Simulation summary

formula  symmetry  case  functional  remark  result
Hf2PtSe4Te2  -  neutral Te vacancy (next to 3 Hf) in a sheet, 27-atom cell, from the pure elements  DFT (LDA)  doubtful: it includes the strain energy of another functional's geometry  E_f 1.93 eV
ordered W0.25Mo0.75SeTe  -  neutral tellurium vacancy (V_Te) (site 2 of 4) in a sheet, 72-atom cell  r2SCAN+D3(BJ)-ATM  doubtful  ionisation energy 5.65 eV
ordered TaW0.5Mo0.5  #99  -  PET-OMAD-S (machine-learned potential)  without LO-TO splitting  top zone-centre optical mode 235 1/cm
In2GaP2Sb  Imm2  (010) surface, 18.8 Å film  r2SCAN+D3(BJ)  -  ionisation energy 4.76 eV
(101) Hf4CoP surface  #124  6.1 Å film  PBEsol+DMFT  -  largest long-lived d-shell local moment in the paramagnetic state 0.095 Bohr magnetons; instantaneous d-shell moment (maximum over sites) 1.437 Bohr magnetons
(100) U2Co2Al surface  #127  14.0 Å film  GAM  doubtful  total magnetic moment per atom 0.69 μ_B/atom
LiAgPb2Cl6  #146  neutral chlorine vacancy (V_Cl) (site 1 of 2), 40-atom cell  AM05  -  net magnetic moment of the simulation cell (spin only) 0.999 Bohr magnetons; maximum site-projected spin moment 0.281 Bohr magnetons
TiPtTe4  #164  platinum-site aluminum (Al_Pt), 1 in 4  rVV10  -  N(E) within ~0.4 eV of EF 0.550 states/eV per atom
SrPtZn  #62  -  hybrid DFT (HSE06)  doubtful: it includes the strain energy of another functional's geometry  formation energy per atom -0.75 eV atom⁻¹
(11-20) MgYPd4Sn2 surface  #166  6.9 Å film  r2SCAN+D3(BJ)-ATM  -  workfunction 4.05 eV
Ba2HgP2  #36  -  hybrid DFT (HSE06)  -  volume 30.6 Å³/atom
ordered Hf0.5Ti0.5TaSi  #26  -  BEEF-vdW  -  formation energy per atom -0.64 eV atom⁻¹
(11-20) ordered K0.5Na0.5CuTe surface  #164  11.0 Å film  SCAN+rVV10  -  ionisation energy 4.19 eV
Zn2GeSiN4  Pm  neutral Ge-on-Zn antisite (4-fold site), 32-atom cell  CAM-B3LYP  -  calculated highest occupied to lowest unoccupied eigenvalue gap 3.877 eV
Mg3ZnAl3  P63/m  Hg substituting for Al, 1 in 12  hybrid DFT (HSE06)  doubtful: it includes the strain energy of another functional's geometry  energy of substitution -0.20 eV
(100) BaCaZnBi2 surface  #36  7.1 Å film  hybrid DFT (HSE06)  -  EA 3.10 eV
G-phase MnAl12  -  manganese-site rhenium (Re_Mn), 1 in 4  vdW-DF2  -  N(E) within ~0.4 eV of EF 0.331 states/eV per atom
CaYAgS3  C2/m  -  hybrid DFT (HSE06)  -  calculated maximum gap around the Fermi energy 1.590 eV; calculated highest occupied to lowest unoccupied eigenvalue gap 1.590 eV
Pt2NiAg  -  slab model of the (11-20) surface, about 8 Å thick, with Au for the outermost Ag  DFT (r2SCAN)  -  total magnetic moment per atom 0.43 μ_B/atom
Ta2NbW3Mo6  Immm  (001) surface, 6.7 Å film  DFT (r2SCAN)  -  N(E) within ~0.2 eV of EF 0.992 states/eV per atom
Au2ZnAt4  P-42m  Hg substituting for Au, 1 in 8  AK13  -  calculated highest occupied to lowest unoccupied eigenvalue gap 0.000 eV
RbScTe2  R3m  -  hybrid DFT (HSE06)  -  calculated maximum gap around the Fermi energy 1.726 eV; calculated highest occupied to lowest unoccupied eigenvalue gap 1.726 eV
ordered WS0.25Te1.75  #8  -  MVS  -  calculated maximum gap around the Fermi energy 0.734 eV; calculated highest occupied to lowest unoccupied eigenvalue gap 0.734 eV
RhCoNi4Al6  #25  neutral nickel vacancy (V_Ni) (site 4 of 4), 24-atom cell  hybrid DFT (HSE06)  doubtful  net magnetic moment of the simulation cell (spin only) 4.247 Bohr magnetons
V2Pt3  I4/mmm  Ir substituting for Pt (next to 8 Pt and 4 V), 1 in 15  DFT (r2SCAN)  -  N(E) within ~0.4 eV of EF 0.742 states/eV per atom
ordered Ba0.25Sr0.75RhCoSn2  #107  -  hybrid DFT (HSE06)  -  calculated E_gap 0.00 eV
BaAuSn3  I4mm  (100) surface, 7.5 Å film  DFT (LDA)  doubtful: it includes the strain energy of another functional's geometry  specific surface energy 0.73 J/m^2
Sr2Au6Ge3  #157  neutral strontium vacancy (V_Sr), 33-atom cell, from the pure elements  DFT-PBEsol  doubtful  E_f 3.43 eV
Ni2InTaO6  R3  -  DFT (r2SCAN)  -  maximum site-projected spin moment 1.637 Bohr magnetons
(11-20) LaZnSi surface  #194  6.3 Å film  DFT-PBEsol  -  N(E) within ~0.2 eV of EF 0.656 states/eV per atom
(11-20) CsICl6 surface  #166  5.0 Å film  HSEsol  -  calculated Eg (direct) 3.084 eV
(110) ordered Hf0.5Zr0.5Si surface  #123  10.6 Å film  PET-OMAD-S (machine-learned potential)  -  specific surface energy 1.21 J/m^2